DFT results

compound & space group & case & method & remark & result \\
\hline
PbCu2O2 & C2/c & H_i & r2SCAN, against HSE06's band edges & - & Hi acceptor level above the VBM 1.57 eV \\
PbZn2TiO6 & R3 & - & HSE06 hybrid DFT & - & calculated lowest direct bandgap 2.77 eV \\
NaLiHf2Ge2 & P-4m2 & - & DFT (PBE) & - & ΔEf -0.35 eV atom⁻¹ \\
CsCu3S2 & P-3m1 & - & r2SCAN+rVV10 & - & magnetization M 0.00 μB/atom \\
YPuO4 & P4/mmm & - & r2SCAN meta-GGA & - & ΔEf -3.48 eV atom⁻¹ \\
dilute Sb in Cu (380 °C, +0.2 GPa) & - & - & VASP (PBE) & positive pressure is hydrostatic tension & solute–vacancy binding energy 0.508 eV; attempt frequency 3.14 THz; Q (impurity diffusion) 1.39 eV; log base 10 of the solute diffusivity in square centimeters per second -12.74 \\
Sr2BiCuO6 & C2/m & - & r2SCAN meta-GGA & - & ΔEf -1.78 eV atom⁻¹ \\
CuAlO2 co-doped with 10^20.3 cm⁻³ Mg and 10^16 cm⁻³ Ag and grown at 1100 °C with an anion share of 1 and a Cu share of 0.9 & - & - & VASP (PBEsol with hybrid band edges) & - & log10(compensating charge concentration [cm^-3]) 18.71; supersaturation of the dopant -0.0367 eV \\